Computed values

RPBE//rev-vdW-DF2 predicts that the reaction of NiCl2(g) with 1/4 Si2H6(g) to give Ni(s), 1/2 SiCl4(g) and 3/4 H2(g) (remark: this method missed its lab check, putting depositions too far uphill) has a ΔE_el for the reaction of -2.36 eV, a Gibbs free energy of reaction at 200 °C and 1 bar partial pressure of each gas of -2.08 eV, a Gibbs free energy of reaction at 300 °C and 1 bar partial pressure of each gas of -2.02 eV and a Gibbs free energy of reaction at 400 °C and 1 bar partial pressure of each gas of -1.96 eV.
HSE06-D3(BJ)//r²SCAN+rVV10 predicts that the reaction N-Zr(C5H5)(NMe2)2* + N2H4 → N-Zr(C5H5)(NMe2)(NHNH2)* + HNMe2 (co-reactant's ligand exchange; following N-H* + ZrCp(NMe2)3 → N-Zr(C5H5)(NMe2)2* + HNMe2; the grafted Zr is bonded to one NH of the surface) on β-Si3N4(0001) surface with 6.0 NH2/nm² and 6.0 NH/nm² (1.50 nm² cell) (remark: r2SCAN+rVV10 missed its lab check on barriers) has an activation energy from the adsorbed state of 0.93 eV, a TS energy relative to isolated reactants of 0.43 eV, a reverse activation energy relative to the adsorbed products of 0.43 eV and an overall kinetic barrier (largest E_later − E_earlier over all pairs of states, counting desorption) of 0.93 eV.
DFT-r2SCAN gives an O atom (bonded to 4 In; 3.40 Å from the defect) at interstitial H (charge -1; as H on metal; nearest metals In at 1.7 Å, In at 2.5 Å, In at 3.1 Å, In at 3.3 Å and In at 3.4 Å) in In-Zn-O in the amorphous phase (In:Zn at. ratio 5:1) (remark: not checked against measurements; a learned potential made the glass; usually not the lowest form at this charge; includes a lasting rearrangement of the glass; without the cell's charged background, about 0.2 eV higher per unit of positive charge; with the core hole its sign may differ) an initial-state O 1s core-level binding energy shift relative to the O average in the defect-free film of 0.00 eV and a defect-induced initial-state shift in the O 1s binding energy of the same atom of -0.02 eV.
DFT-HSE06 predicts that the Si–Zr complex (SiLa–ZrLa) in A-type La2O3 (charge +1, spin 1/2, about Cs symmetry, nucleus: Zr with 5 O at 2.04 to 2.45 Å and 1 Si at 3.09 Å, part of the defect and with the most spin) (remark: not checked against measurements; this charge is never the stable one) has a C_Q(⁹¹Zr) of -73.8 MHz and an EFG asymmetry (V_xx − V_yy)/V_zz of 0.01.
RPBE-D3//r²SCAN+rVV10 predicts that trimethylindium (TMI) on pristine InAs(110) (coverage 0.64 per nm², intact) (remark: the same calculation in r2SCAN+rVV10 missed its lab check; partly dissociated, with a bond stretched by over 18%; at best metastable, as a reacted form is lower in r2SCAN+rVV10) has an adsorption energy E_ads (negative = exothermic) of -0.96 eV.
PBE0-D3(BJ) on r²SCAN+rVV10 geometries predicts that the reaction Ga-O + NH3 → Ga-NH2 + H-O of one molecule with one Ga-O bond in amorphous Ga2O3 (at one 1.88 Å bond picked as typical, with the attacked Ga bonded to 4 O, and the leaving O to 3 Ga at angles of 123° and 136° to the bond) (remark: the same calculation in r2SCAN+rVV10 missed its lab check on reaction energies; a learned potential made the glass; other bonds change too; the search is unsure in glasses with a metal; the attacked bond doesn't fully break) has a product-state energy with the free molecule plus empty glass as the zero of energy (negative = more stable) of 0.47 eV.
PBEsol on HSE06 geometries gives the Cd–Zn complex (CdGa–ZnGa) in GaN (charge -1, spin 1/2, about C1 symmetry, nucleus: N with 3 Ga at 1.92 to 1.93 Å and 1 Zn at 2.02 Å, 3.07 Å from the atom with the most spin) an isotropic hyperfine parameter A_iso of ¹⁴N of 9.54 MHz, a nitrogen-14 anisotropic hyperfine parameter (A∥ − a)/2 of 6.23 MHz and an integrated spin magnetization in the atom's Voronoi volume of 0.126 electrons.
transition-state theory on RPBE with PBEsol's prefactor predicts that a single Zn adatom at a close-packed step of Ta(110) (remark: the same calculation in r2SCAN+rVV10 missed its lab check on barriers) has a hopping rate per path along the step edge, at its foot, at 25 °C of 9.4e+08 s⁻¹, a hopping rate per path along the step edge, at its foot, at 100 °C of 4.4e+09 s⁻¹, a hopping rate per path along the step edge, at its foot, at 250 °C of 2.6e+10 s⁻¹ and a hopping rate per path along the step edge, at its foot, at 400 °C of 6.8e+10 s⁻¹.
DFT-r2SCAN gives an O vacancy with added 2 H near the interface of orthorhombic HfO2(100) on amorphous SiO2 (0.7 Å into the orthorhombic HfO2 from interface 1) (remark: one site in one model; this method missed its lab check) an O-H bond length, charge state +2 of 0.964 Å, a harmonic O–H stretching wavenumber in charge state +2 of 3771 cm-1, an anharmonic O-H stretch wavenumber, charge state +2 of 3596 cm-1, a harmonic ν(O-D) at q = +2 of 2745 cm-1 and an anharmonically corrected O-D stretch wavenumber for charge state +2 of 2652 cm-1.
r²SCAN+rVV10//rev-vdW-DF2 predicts that the dissociation of adsorbed SiH2I2 into adsorbed SiH2I and adsorbed I on the Si-terminated (011) surface of IrSi (b < a < c setting) precovered with 7.6 Si per nm² (1.57 nm² cell) (remark: the same calculation in rev-vdW-DF2 missed its lab check on clean surfaces' barriers; DFT didn't follow the whole path; it binds differently on the clean surface; the clean surface's value is doubtful) has a ΔE_TS relative to the clean surface (gas-phase reference for both) of 0.07 eV.
harmonic transition-state theory on RPBE//rev-vdW-DF2 predicts that NbF5(ads) → NbF4(ads) + F(ads) on NbSi2(10-12) (Si termination, Si precoverage 13.7 nm⁻²) (1.53 nm² cell) (remark: a ligand has nearly left the adsorbed molecule; the layer has a lower arrangement that the search missed; may be too fast, as any rise to the separated fragments isn't counted) has a log10 of the forward rate coefficient in s⁻¹ at 200 °C of 12.8, a log10 of the forward rate coefficient in s⁻¹ at 300 °C of 12.8 and a log10 of the forward rate coefficient in s⁻¹ at 400 °C of 12.7.
DD-PBE0 on HSE06 geometries gives interstitial N in InGaZnO4 (space group P2/m) (Ga and Zn ordered in rows, charge 0, spin 1/2, about Cs symmetry, nucleus: In with 5 O at 2.16 to 2.19 Å and 1 N at 2.18 Å, 2.18 Å from the atom with the most spin) (remark: the isotropic part lacks core polarization) an isotropic hyperfine coupling constant a_iso for ¹¹⁵In of -136 MHz and a b(¹¹⁵In) (A∥ = a + 2b) of -3.77 MHz.